Calculated properties

DFT (PBEsol) run on rhombohedral GaAlN2 (R3m), -0.5% axial strain in the [1-100] direction finished: longitudinal wave velocity of the polycrystalline aggregate = 8.538 km/s, transverse wave speed c_T in a polycrystalline solid = 4.843 km/s, Debye temperature derived from elastic moduli = 722.7 K